First-principles data

r2SCANh run on Ba₂₂PbHgW₈O₄₈ (space group #2) finished: ΔEf = -2.79 eV per atom
PBEsol run on BaSnS₂ (space group #15) finished: ΔEf = -1.31 eV per atom
PBEsol run on pyrochlore europium hafnate finished: energy to promote an f electron to empty band states (Hubbard-I limit) = 8.5 eV
r2SCAN+rVV10 run on (110)-oriented FeHfTe surface (space group #216) finished: semilocal IP = 3.84 eV, electron affinity (semilocal DFT) = 2.44 eV
r2SCAN+rVV10 run on rhodium ditelluride (space group #62) finished: net spin moment = 0.00 Bohr magnetons per atom
HSE06 run on SnO(SO₄) (space group #62) finished: calculated band gap = 4.44 eV
RPBE against the same mixture relaxed again run on Ba₃In₂N₄ (space group #15), compare: mixture finished: RPBE reaction energy for formation from the competing phases = 298 meV per atom
r2SCAN+D4 run on B₃C₂₆N₃ (space group #160) finished: modulus of elasticity in shear = 114 GPa, E = 276 GPa